DFT results

According to DFT-PBE, HfZrNbN$_3$ [P$\bar{3}$m1] (+1% uniaxial strain along [11-20]) has a DOS near E$_F$ (about ±0.4 eV) of 0.399 states/eV per atom, an E$_{strained}$ − E$_{unstrained}$ of 0.943 meV atom⁻¹ and a uniaxial normal stress (compression negative) of 2.825 GPa. According to DFT-r2SCAN, HfW2TiO8 [P2/m] (+1.2% biaxial strain in the (001) plane) has a DOS near E$_F$ (about ±0.4 eV) of 0.544 states/eV per atom, an E$_{strained}$ − E$_{unstrained}$ of 2.669 meV atom⁻¹ and a mean in-plane stress σ$_∥$ (positive = tensile) of 3.054 GPa. According to BLYP, BaFeO3 [Pm-3m] (no spin) (remark: doubtful) has a DOS near E$_F$ (about ±0.4 eV) of 1.297 states/eV per atom. According to optB88-vdW, CsW$_3$Cl$_9$ [P$\bar{3}$] (-1.6% biaxial strain in the (0001) plane) (remark: doubtful: the average over energy may be far from the value at the Fermi level itself, and can even change the other way) has a DOS near E$_F$ (about ±0.4 eV) of 0.358 states/eV per atom.